Formula	Symmetry	System	Theory	Remark	Result
monoclinic Ga2O3	-	vacancy–N complex (Va_Ga–N_O), on the Ga site with 4 O neighbours at a mean 1.84 Å and the O site with 3 Ga neighbours at a mean 1.87 Å, net spin 2 μB at charge 0 and 1 μB at charge -1	DFT-HSE06	one charge is never the lowest (negative U); the host also self-traps holes; such values missed their lab check	spectral width of the emission at T = 0 K (h⁺ capture, initial q = -1) 0.53 eV
α-cristobalite SiO2(101) with 4.9 NH2 per nm²	-	Si atom (in Cl5Si2; bonded to 2 Cl and Si, and to N of the surface) of the adsorbed product of the step N-H* + Si2Cl6 → N-Si(SiCl3)Cl2* + HCl (SiCl3 = trichlorosilyl), coverage 0.61 per nm²	r2SCAN ΔSCF on r2SCAN+rVV10 geometries	its lab check passed, but had no case like this; one of several forms of this termination; the surface is metastable, as it has a lower form; the product may have lower forms	Si 2p3/2 binding energy (referenced to the vacuum level of the adsorbate-free surface, calibrated to one measured line) 107.07 eV; ΔEB(Si 2p3/2) relative to the substrate line 0.05 eV; initial-state contribution to the substrate-referenced silicon 2p3/2 binding-energy shift 0.88 eV; core-hole screening contribution to the Si 2p3/2 BE shift relative to the substrate signal -0.83 eV
rutile GeO2	P42/mnm	Rh on Ge's site, net spin 1 μB at charge 0 and 0 μB at charge -1	DD-r2SCAN	-	ΔQ (0/-1) 0.82 amu^½ Å; maximum ionic displacement between the 0 and -1 charge states 0.06 Å
dimerized Si(100)-(2×1) with one terminal Si-F bond per dimer atom	-	etch step (*Si)2SnF2 → the surface without it + SnF2(g) (SnF2 leaving; once the site has reacted with 1 F2; Sn in place of the reacting Si atom), 1.18 nm² cell	rev-vdW-DF2//r2SCAN+rVV10	not checked against measurements; the product is barely a minimum	reaction energy with the products still on the surface, before desorption 0.78 eV
zinc-blende CdTe	F-43m	Ag on Cd's site, with the pure elements as reservoirs	DFT-HSE06	not checked against measurements	formation energy for EF in the middle of the band gap 1.08 eV; favoured charge state with the Fermi energy at the middle of the band gap -1 e; formation energy (charge 0, Fermi level at VBM) 1.65 eV; formation energy (charge -1, Fermi level at VBM) 1.87 eV
the reaction cyclo[CH2CH2CH2CHCH]* → cyclo[CH2CH2CHCHCH]* + H* on Si-terminated ZrSi2(021) (axes c < a < b)	-	-	rev-vdW-DF2	this method missed its lab check	reaction barrier measured from the adsorbed reactant 1.09 eV; transition-state energy referenced to the vapour-phase reactant -0.23 eV
amorphous In-Ga-O with In:Ga = 1:2	-	O atom (bonded to 3 Ga at 1.82 to 1.99 Å), defect-free, quenched sample 4	r2SCAN with semicore states	such values missed their lab check; a learned potential made the glass	C_Q(¹⁷O) 5.38 MHz
O at an interstitial site in low-density amorphous InGaZnO4, ρ = 5.53 g cm⁻³	-	at a site where it rests at charge 0 as a peroxide ion, with O bonded to Zn at 2.06 Å, Ga at 2.28 Å, In at 2.38 Å, and O bonded to Zn at 2.01 Å, In at 2.19 Å	DFT-HSE06	a learned potential made the glass; not checked against measurements, and a related check on crystals missed; a single hole may be bound too weakly; one site in one model	(−1/0) defect level below the bottom of the conduction band 0.82 eV; (−2/−1) defect level below the bottom of the conduction band 0.92 eV; (−1/0) defect level above the top of the valence band 1.85 eV; (−2/−1) defect level above the top of the valence band 1.75 eV
a bilayer of GaSe-type Ga2SSe (S-Ga-Ga-Se from the bottom) on PtSe2 sliding from AbC AbbA to AbC BccB stacking	-	sites lettered from the bottom, anions in capitals, strained to a common lattice	DFT (LDA)	not checked against measurements	peak interlayer shear stress (out of AbC AbbA stacking) 581 MPa
free-standing (001) slab of antipolar orthorhombic (Pbca) HfO2 with 6 cation layers	-	indexed on a 10.0 × 5.2 × 5.0 Å cell, bare, doped with 2 N for O and 1 O vacancy per 52 Å² cell, dopants in the outermost cation layer	one-shot HSE06 on r2SCAN+rVV10 orbitals and geometries	the same calculation in r2SCAN+rVV10 missed its lab check; includes a rearrangement of a face with the dopants in the middle	segregation energy relative to dopants at the film center (negative when segregation is favored) -1.085 eV per N
hydroxylated m-ZrO2(-111) slab with 4.5 bridge-bonded OH per nm² of surface	-	surface O atom (bonded to 3 Zr, and to Al of the adsorbate; 0.9 Å below the adsorbate-free surface's top heavy atom) beside the adsorbed product of the step O-H* + AlMe2Cl → O-AlMeCl* + CH4, coverage 0.75 per nm²	r2SCAN on r2SCAN+rVV10 geometries	the product may have lower forms	ground-state Bader charge of O -1.49 e; final-state Bader charge of O, including the core-hole charge -0.90 e
CuAu-type GaInAs2	-	Ir on the Ga site (Ir_Ga), an ordered alloy, in its lowest form at each charge	DD-r2SCAN	not checked against measurements	(+1/+2) defect level above the top of the valence band 0.14 eV; d(ET − EV)/dp, +2/+1 level -18 meV/GPa; linear pressure coefficient of E_CBM − ε(+2/+1) 118 meV/GPa